DFT results

ordered Ta0.5Nb0.5As0.5P0.5 [Imm2], ε_biax = -0.5% in the (100) plane; GGA-PBE; lattice constant a: 3.389 Å; lattice constant b: 3.415 Å; lattice constant c: 11.53 Å; density: 9.453 g/cm³; mean distance to the nearest neighbour: 2.559 Å; shortest distance from Ta to its first shell of neighbours: 2.566 Å
B2 AuMg [Pm-3m]; rVV10 (remark: without LO-TO splitting); top optical phonon: 185 cm⁻¹